Calculated properties

organosilicate glass (SiCOH) with one methyl group to each Si (modelled as Si22C22O33H66), reaction Si-CH3 + H2S → Si-SH + CH4 of one molecule with one Si-CH3 bond, at one 1.85 Å bond picked for a low transition state, with the attacked Si bonded to 2 O and 2 C, and the leaving C to 3 H and 1 Si at angles of 111°, 111° and 113° to the bond, with the molecule beside it, before it reacts; r2SCAN+rVV10 (remark: the glass is a bond-switching model); distance from the attacked Si to the leaving C: 1.85 Å; distance from the attacked Si to the molecule's S: 4.02 Å; distance from the molecule's S to the transferred H: 1.34 Å; distance from the leaving C to the transferred H: 3.31 Å